Calculated properties

1. Ga2Mg2S5 (space group P-3m1): r²SCAN+D3(BJ) CBM effective mass 0.24 m_e
2. Al5PAsSb3 (space group R3m): LDA CBM effective mass 0.12 m_e
3. BaPo (space group Fm-3m): r2SCAN CBM effective mass 0.37 m_e
4. Ge2PN3 (space group P21): PBEsol+D3(BJ) CBM effective mass 0.56 m_e